Calculated properties

r²SCAN run on cubic Ge3P4 [No. 215] finished: E_form = 0.02 eV atom⁻¹
r²SCAN run on orthorhombic In3PS3 [No. 31] finished: E_form = -0.61 eV atom⁻¹